Na6MnO4 (space group P63mc) | r²SCAN+U and HSE06 | total (electronic + ionic) dielectric constant: 9.0
Ag2 Ge1 S2 Se2 Sr1 (space group C2) | r2SCAN | total (electronic + ionic) dielectric constant: 14.2
Nb1 O12 Y6 (space group R-3) | r²SCAN and PBEsol | total (electronic + ionic) dielectric constant: 22.8
Ni2 O7 P1 V1 (space group Cm) | r²SCAN+U and HSE06 | total (electronic + ionic) dielectric constant: 10.6
α′-Ga2S3 (space group Cc) | r2SCAN | total (electronic + ionic) dielectric constant: 9.3 [experiment: Ga2S3 (γ, F-43m): static permittivity 7.5 (298 K, infrared reflectivity)]
alpha-ZnP2O6 (space group C2/c) | r2SCAN | total (electronic + ionic) dielectric constant: 6.8
Gd1 O4 Ru1 (space group P-1) | r²SCAN and HSE06 | total (electronic + ionic) dielectric constant: 33.2
Ni1 O8 P2 V1 (space group P21/m) | PBEsol+U | total (electronic + ionic) dielectric constant: 9.9
As1 P1 Sn1 Zn1 (space group Cc) | r2SCAN | total (electronic + ionic) dielectric constant: 14.2
NaZn2(HPO4)(PO4) (space group P-1) | r2SCAN | total (electronic + ionic) dielectric constant: 5.7
Cr2 Mn1 O6 Sn1 (space group R3) | r²SCAN+U and HSE06 | total (electronic + ionic) dielectric constant: 11.7
RbUO3Cl (space group P21/m) | r2SCAN | total (electronic + ionic) dielectric constant: 10.1
α-FeP4 | r2SCAN | total (electronic + ionic) dielectric constant: 20.2
Ca2 O6 Ta1 V1 (space group P-1) | r²SCAN+U and HSE06 | total (electronic + ionic) dielectric constant: 23.7
F6 In1 Ti1 (space group P-1) | r²SCAN+U and HSE06 | total (electronic + ionic) dielectric constant: 6.3
As1 Ca2 Sb1 Zn1 (space group P21/m) | r²SCAN and r²SCAN+rVV10 | total (electronic + ionic) dielectric constant: 16.7
S (space group P3221) | r²SCAN and r²SCAN+rVV10 | total (electronic + ionic) dielectric constant: 5.5 [experiment: S (amorphous): static permittivity 4 (298 K)]
O4 Ta1 V1 (space group P21/c) | r²SCAN+U and HSE06 | total (electronic + ionic) dielectric constant: 61.8
alpha-Eu2GeS4 | r²SCAN and HSE06 | total (electronic + ionic) dielectric constant: 11.2
C24H20BNa (space group I-42m) | r²SCAN and r²SCAN+rVV10 (remark: has imaginary modes) | total (electronic + ionic) dielectric constant: 3.5
bixbyite Al2O3 (space group Ia-3) | r2SCAN | total (electronic + ionic) dielectric constant: 9.5 [experiment: Al2O3 (α, corundum, R-3c): static permittivity 9.5 (at 1 MHz)]
Ca1 Li1 Sb1 (space group Pnma) | r2SCAN | total (electronic + ionic) dielectric constant: 16.7
fluorite NpO2 | r²SCAN and HSE06 | total (electronic + ionic) dielectric constant: 19.4
O6 Sb2 U1 (space group C2/m) | r²SCAN and r²SCAN+rVV10 | total (electronic + ionic) dielectric constant: 17.6
Ni2 Pt1 S6 (space group C2/m) | r²SCAN and r²SCAN+rVV10 | total (electronic + ionic) dielectric constant: 19.1
Ba1 La2 Mn1 S5 (space group I4/mcm) | r²SCAN and HSE06 | total (electronic + ionic) dielectric constant: 21.5
Ba3 O4 Zn1 (space group R-3c) | r2SCAN | total (electronic + ionic) dielectric constant: 23.0
NaBa3TaO6 (space group R-3c) | r2SCAN | total (electronic + ionic) dielectric constant: 19.9
Ca1 Ge2 Sr3 (space group Ibam) | r2SCAN | total (electronic + ionic) dielectric constant: 36.0
monoclinic K2SnCl6 | r²SCAN and r²SCAN+rVV10 | total (electronic + ionic) dielectric constant: 5.6
Gd5 O24 Y11 (space group P1) | r²SCAN and HSE06 | total (electronic + ionic) dielectric constant: 13.0
antipovite (Cu5O2(PO4)2) | r²SCAN and HSE06 | total (electronic + ionic) dielectric constant: 7.7